When Ru(0001) on NbC(001) (rock salt structure) is calculated with r²SCAN+rVV10, the interfacial cleavage energy is 3.74 J/m2, the min(W_sep, 2γ_metal) is 3.74 J/m2, the Young–Dupré contact angle is 81.2 degrees and the metal–substrate distance is 2.09 Å.

We ran r²SCAN+rVV10 with HSE06 band edges on Pnnm RuSb2(010) on I4/mmm Bi2O2Se(101) and found that its valence band offset of RuSb2 with respect to Bi2O2Se is 0.902 eV and its conduction band offset of RuSb2 with respect to Bi2O2Se is 0.476 eV.

When ZrC(100) (Fm-3m) on top of HoN(100) (Fm-3m) is calculated with r²SCAN+rVV10 with HSE06 band edges (remark: this method failed a lab check: a barrier's change between two metals on one substrate; 4f levels left out), the Schottky barrier height for electrons is 0.0528 eV and the Schottky barrier height for holes is 0.777 eV.

We ran r²SCAN+rVV10 on the interface between Ir(001) and ZrO2(210) (polar orthorhombic hafnia type) (remark: this method failed a lab check: a work of adhesion's change between two substrates) and found that its interfacial cleavage energy is 1.81 J/m2, its min(W_sep, 2γ_metal) is 1.81 J/m2 and its Young–Dupré contact angle is 119 degrees.

We ran r²SCAN+rVV10 on the TaRu(101) (P4/mmm)/PbSe(100) (Fm-3m) interface (remark: this method failed a lab check: work of separation) and found that its work of separation (WoS) is 2.16 J/m2.

We ran LDA on Laves phase Ni3Ti2Si (compare: mixture) and found that its V_LDA is 11.86 Å3/atom, its E_form calculated within the LDA is -0.684 eV per atom and its largest magnetic moment on any atom from DFT-LDA is 0.00 μ_B.

When the Cu2CdSnTe4(101) (I-42m)/ZnO(11-20) (P6_3mc) interface is calculated with r²SCAN+rVV10, the work of separation (WoS) is 0.691 J/m2, the d_min (film–substrate) is 2.10 Å and the interface dipole potential step ΔV is -0.501 eV.

When a PtTeS/MoTeSe van der Waals heterostructure is calculated with r²SCAN+rVV10 with HSE06 band edges, the conduction band offset of PtTeS with respect to MoTeSe is -0.915 eV.

We ran r²SCAN on L12 TiAl3 in Pm-3m and found that its W_ad on α-Al2O3(0001) (r2SCAN) is 0.70 J/m2, its r2SCAN interface energy with α-Al2O3(0001) is 2.27 J/m2 and its wetting ratio W_a/W_c on α-Al₂O₃(0001) from the r2SCAN meta-GGA is 0.32.

We ran r²SCAN+rVV10 on P4/nmm LiOH(001) on C2/c SrSiO3(11-1) and found that its work of separation (WoS) is 0.558 J/m2, its d_min (film–substrate) is 1.69 Å and its interface dipole potential step ΔV is -2.04 eV.

We ran r²SCAN+rVV10 on Fm-3m Ni(111) on R-3m RbNdO2(0001) and found that its d_min (film–substrate) is 3.31 Å and its interface dipole potential step ΔV is 3.27 eV.

We ran r²SCAN+rVV10 with HSE06 band edges on Fm-3m TbN(100) on Fd-3m Ge(100) (remark: 4f levels left out) and found that its valence band offset of TbN with respect to Ge is -1.16 eV and its conduction band offset of TbN with respect to Ge is -1.10 eV.

We ran r²SCAN+rVV10 with HSE06 band edges on a Ca3PN(110) (Pm-3m)/Ca3AsN(100) (Pnma) stack and found that its valence band offset of Ca3PN with respect to Ca3AsN is -0.152 eV and its conduction band offset of Ca3PN with respect to Ca3AsN is -0.165 eV.

When CoSi2(111) (Fm-3m) on top of BeO(11-20) (P6_3mc) is calculated with r²SCAN+rVV10 with HSE06 band edges (remark: this method failed a lab check: a barrier's change between two metals on one substrate), the Schottky barrier height for electrons is 4.65 eV and the Schottky barrier height for holes is 4.94 eV.

We ran r²SCAN+rVV10 on the Pt(100) (Fm-3m)/MnGa(001) (P4/mmm) interface and found that its work of separation (WoS) is 6.12 J/m2 and its d_min (film–substrate) is 2.66 Å.

When a Cu2MgSiS4(010) (Pmn2_1)/TaON(111) (P2_1/c) stack is calculated with r²SCAN+rVV10 with HSE06 band edges, the valence band offset of Cu2MgSiS4 with respect to TaON is 1.41 eV and the conduction band offset of Cu2MgSiS4 with respect to TaON is 1.44 eV.

We ran r²SCAN+rVV10 on the SiS2(100) (Ibam)/InSb(111)A (F-43m) interface and found that its work of separation (WoS) is 0.150 J/m2, its d_min (film–substrate) is 3.20 Å and its interface dipole potential step ΔV is -0.179 eV.

When the B6As(0001) (R-3m)/MoTe2(0001) (P6_3/mmc) interface is calculated with r²SCAN+rVV10, the work of separation (WoS) is 0.770 J/m2, the d_min (film–substrate) is 2.42 Å and the interface dipole potential step ΔV is 0.185 eV.

When I41md NbAs(101) on P21/m MoTe2(001) is calculated with r²SCAN+rVV10, the work of separation (WoS) is 1.02 J/m2, the d_min (film–substrate) is 2.71 Å and the junction contact potential is -0.287 eV.

When the HfN(100) (Fm-3m)/Nb2AlC(0001) (P6_3/mmc) interface is calculated with r²SCAN+rVV10, the work of separation (WoS) is 3.05 J/m2, the d_min (film–substrate) is 2.76 Å and the junction contact potential is -2.62 eV.

We ran r²SCAN+rVV10 with HSE06 band edges on a La2Si2O7(011) (P2_1/c)/CaTiO3(001) (Pnma) stack and found that its valence band offset of La2Si2O7 with respect to CaTiO3 is -0.220 eV and its conduction band offset of La2Si2O7 with respect to CaTiO3 is 2.80 eV.

When the CaSnO3(0001) (R-3)/HfSe2(0001) (P-3m1) interface is calculated with r²SCAN+rVV10, the work of separation (WoS) is 0.357 J/m2, the d_min (film–substrate) is 3.11 Å and the interface dipole potential step ΔV is -0.473 eV.

When the Ho(10-10) (P6_3/mmc)/SrO(100) (Fm-3m) interface is calculated with r²SCAN+rVV10 (remark: this method failed a lab check: work of separation), the work of separation (WoS) is 1.26 J/m2.

When amorphous CaZrO3 on GaN is calculated with dielectric-dependent PBE0 (remark: a learned potential made the glass), the calculated band gap of the dielectric is 5.85 eV.

When the V3Sn(100) (Pm-3n)/TaN(100) (Fm-3m) interface is calculated with r²SCAN+rVV10, the work of separation (WoS) is 3.07 J/m2, the d_min (film–substrate) is 1.98 Å and the junction contact potential is 0.540 eV.

We ran HSE06 with spin–orbit coupling on the In0.1875Al0.125Ga0.6875As0.625P0.375/GaAs interface, pseudomorphic on GaAs(001) and found that its conduction band offset of GaAs with respect to In0.1875Al0.125Ga0.6875As0.625P0.375 is -0.135 eV, its valence band offset of In0.1875Al0.125Ga0.6875As0.625P0.375 with respect to GaAs is -0.206 eV, its calculated E_g(In0.1875Al0.125Ga0.6875As0.625P0.375) is 1.64 eV and its calculated E_g(GaAs) is 1.30 eV.

When Fm-3m Ag(111) on Pbcn CaNb2O6(100) is calculated with r²SCAN+rVV10, the d_min (film–substrate) is 2.94 Å and the interface dipole potential step ΔV is 1.91 eV.

We ran HSE06 with r²SCAN's spin-orbit shift on a WSi2N4/In2Se3-tet van der Waals heterostructure and found that its calculated E_g(In2Se3-tet) is 1.50 eV and its calculated E_g(WSi2N4) is 2.73 eV.

We ran r²SCAN+rVV10 with HSE06 band edges on Al(100) (Fm-3m) on top of PbTiO3(210) (P4mm), fit 3 (remark: this method failed a lab check: a barrier's change between two metals on one substrate) and found that its Schottky barrier height for electrons is 0.442 eV and its Schottky barrier height for holes is 2.42 eV.

When I41/amd TiO2(112) on Pnnm FeP2(101) is calculated with r²SCAN+rVV10 with HSE06 band edges, the valence band offset of TiO2 with respect to FeP2 is -2.23 eV and the conduction band offset of TiO2 with respect to FeP2 is -0.248 eV.

We ran r²SCAN+rVV10 with HSE06 band edges on a RbBr(100) (Fm-3m)/AlF3(01-12) (R-3c) stack and found that its valence band offset of RbBr with respect to AlF3 is 3.40 eV and its conduction band offset of RbBr with respect to AlF3 is -1.99 eV.

We ran r²SCAN+rVV10 with HSE06 band edges on a RbGeI3(110) (Pm-3m)/BAs(110) (F-43m) stack and found that its valence band offset of RbGeI3 with respect to BAs is 0.490 eV and its conduction band offset of RbGeI3 with respect to BAs is -0.906 eV.